Within r2SCAN meta-GGA, BaAg10In2 (space group Fmmm, no. 69) is found to have a reflectance (450 nm) of 73 %, a reflectance (550 nm) of 77 %, a reflectance (633 nm) of 81 % and a reflectance (650 nm) of 81 %.
Ca2Rh5GaB2 (space group P4/mbm, no. 127) was studied in r2SCAN meta-GGA, where its reflectance (450 nm) equals 39 %, its reflectance (550 nm) equals 48 %, its reflectance (633 nm) equals 47 % and its reflectance (650 nm) equals 47 %.
ScPtAlSi (space group Cmc21, no. 36) was studied in r2SCAN meta-GGA, where its reflectance (450 nm) equals 51 %, its reflectance (550 nm) equals 52 %, its reflectance (633 nm) equals 52 % and its reflectance (650 nm) equals 53 %.
Within r2SCAN meta-GGA, CaPdCd (space group Pnma) is found to have a reflectance (450 nm) of 52 %, a reflectance (550 nm) of 64 %, a reflectance (633 nm) of 67 % and a reflectance (650 nm) of 67 %.
BaPd2Sb2 (space group P21/m, no. 11) was studied in r2SCAN+rVV10, where its reflectance (450 nm) equals 26 %, its reflectance (550 nm) equals 44 %, its reflectance (633 nm) equals 55 % and its reflectance (650 nm) equals 55 %.
SrPd6As4 (space group P-6m2, no. 187) was studied in r2SCAN meta-GGA, where its reflectance (450 nm) equals 40 %, its reflectance (550 nm) equals 47 %, its reflectance (633 nm) equals 55 % and its reflectance (650 nm) equals 56 %.
Within r2SCAN meta-GGA, CrFe7 (space group Fm-3m, no. 225) is found to have a reflectance (450 nm) of 55 %, a reflectance (550 nm) of 59 %, a reflectance (633 nm) of 59 % and a reflectance (650 nm) of 60 %.
Ba3RhAg (space group P21/m, no. 11) was studied in r2SCAN meta-GGA, where its reflectance (450 nm) equals 43 %, its reflectance (550 nm) equals 43 %, its reflectance (633 nm) equals 42 % and its reflectance (650 nm) equals 42 %.